vdW-DF-cx predicts that rhombohedral TiNbMoC₂ (R3m) has a density of electronic states g(E) within roughly 0.2 eV on either side of the Fermi level of 0.351 states/eV per atom.
PBE predicts that Ti₂AlN MAX phase ((0001) biaxial strain, ε = +1.2%) has a density of electronic states g(E) within roughly 0.2 eV on either side of the Fermi level of 0.468 states/eV per atom.
r2SCAN gives white tin (Sn) (at 8 GPa) a density of electronic states g(E) within roughly 0.2 eV on either side of the Fermi level of 0.390 states/eV per atom, an average electron speed at the Fermi level of 14.21 10⁵ m/s, an unscreened plasma energy averaged over polarisation directions of 9.601 eV, an ωp (basal plane) of 9.762 eV, an unscreened plasma frequency along c of 9.270 eV and a mean ρ0 × λ over crystal directions of 8.262 10⁻¹⁶ Ω m².
LDA predicts that cubic ZrN (at 5 GPa) has a density of electronic states g(E) within roughly 0.2 eV on either side of the Fermi level of 0.318 states/eV per atom and an average electron speed at the Fermi level of 10.57 10⁵ m/s.
optB88-vdW predicts that rutile-type IrO₂ has a density of electronic states g(E) within roughly 0.2 eV on either side of the Fermi level of 0.501 states/eV per atom.
SCAN predicts that hcp Y (P63/mmc) has a density of electronic states g(E) within roughly 0.2 eV on either side of the Fermi level of 1.881 states/eV per atom and an average electron speed at the Fermi level of 2.760 10⁵ m/s.
PBEsol+SOC gives fcc Ir (Fm3̄m) (+2.4% uniaxial deformation along [001]) a density of electronic states g(E) within roughly 0.2 eV on either side of the Fermi level of 0.938 states/eV per atom, an average electron speed at the Fermi level of 7.216 10⁵ m/s, an E_strain of 11.70 meV/atom and an axial stress under uniaxial loading (tensile positive) of 11.18 GPa.
PBE gives RuMo (R-3m) a density of electronic states g(E) within roughly 0.2 eV on either side of the Fermi level of 1.052 states/eV per atom, an average electron speed at the Fermi level of 5.520 10⁵ m/s, an unscreened plasma energy averaged over polarisation directions of 8.480 eV, an ωp (basal plane) of 9.023 eV, an unscreened plasma frequency along c of 7.274 eV and a mean ρ0 × λ over crystal directions of 4.754 10⁻¹⁶ Ω m².